Within revTPSS, Pd2SrAs2 [I4/mmm] (under biaxial strain of +3% in the (001) plane, other dimensions fixed) (remark: doubtful: the k-mesh, or the interpolation on it, may be too coarse) is found to have a D(E) averaged from about 0.2 eV below to about 0.2 eV above EF of 0.412 states/eV per atom.
Within PBE, φ-In2Ag [I4/mcm] (biaxially strained by +2.4% in the (100) plane) is found to have a D(E) averaged from about 0.2 eV below to about 0.2 eV above EF of 0.412 states/eV per atom and a direction-averaged in-plane stress σip (positive for tension) of 1.475 GPa.
NbWS3Te [P3m1] (+3% biaxial strain in the (0001) plane) was studied in PBE+D3(BJ), where its D(E) averaged from about 0.2 eV below to about 0.2 eV above EF equals 0.754 states/eV per atom, its strain energy per atom equals 5.817 meV atom⁻¹ and its direction-averaged in-plane stress σip (positive for tension) equals 2.397 GPa.
InTe [Fm-3m] was studied in r²SCAN+D3(BJ), where its D(E) averaged from about 0.2 eV below to about 0.2 eV above EF equals 0.460 states/eV per atom and its average vF equals 9.870 10⁵ m/s.
Within rev-vdW-DF2, Mn2Sb2Te5 [P-3m1] (+3% [1-100]/[0001] shear strain) is found to have a D(E) averaged from about 0.2 eV below to about 0.2 eV above EF of 0.282 states/eV per atom, a spin polarization P close to the Fermi level of 12.58 %, a maximum local spin moment of 4.125 μ_B, a strain energy per atom of 2.120 meV atom⁻¹ and a stress in shear of 0.807 GPa.
ZrBaGe2 [Pmn2_1] was studied in LDA, where its D(E) averaged from about 0.2 eV below to about 0.2 eV above EF equals 0.613 states/eV per atom.
Within r²SCAN, LaFe2Ge2 [I4/mmm] is found to have a D(E) averaged from about 0.2 eV below to about 0.2 eV above EF of 0.659 states/eV per atom.
W3Ta [Ama2] was studied in PBE, where its D(E) averaged from about 0.2 eV below to about 0.2 eV above EF equals 0.644 states/eV per atom.